* CsK3Ag2SbBi (Pm): DFT-LDA (remark: doubtful: it includes the strain energy of another functional's geometry) energy of mixing ΔE_mix (reference states: K4Ag2SbBi and Cs4Ag2SbBi, both in space group Amm2) 12.21 meV/atom